Simulation summary

Compound & Symmetry & Case & Functional & Remark & Electrical resistivity in the T → 0 limit [μΩ cm] & Residual resistivity per unit defect concentration [μΩ cm per % of sites] \\
\hline
Rh2Si & Pnma & randomly placed Rh vacancies, 6.2 per 100 lattice sites, or 9% of the Rh sites, atoms at rest, averaged over directions & PBEsol + Kubo-Greenwood & not checked against measurements; may be somewhat high, as the method gives the perfect crystal a resistivity too; the perfect host distorts too & 119 & 19 \\
Ta$_2$N & P$\bar{3}$m1 & N lattice sites left vacant at random, mean over directions with stationary atoms, defect-to-lattice-site ratio 6.1:100, or 18% of the nitrogen positions & r2SCAN + Kubo-Greenwood on PBEsol geometries & not checked against measurements; a cell changed shape, which a film might not allow & 77.6 & 13 \\
W & Im$\bar{3}$m & random substitution of tungsten by phosphorus, N$_{defects}$/N$_{sites}$ = 3.0/100, static ions, directional average & LDA + Kubo-Greenwood on PBEsol geometries & not checked against measurements; spin-orbit coupling, which is left out, would probably raise it & 28.6 & 9.5 \\
Al$_3$Pd$_2$ & P$\bar{3}$m1 & random substitution of palladium by aluminum, mean over directions with stationary atoms, defect-to-lattice-site ratio 6.0:100, or 15% of the palladium positions & PBEsol + Kubo-Greenwood & not checked against measurements & 45.7 & 7.6 \\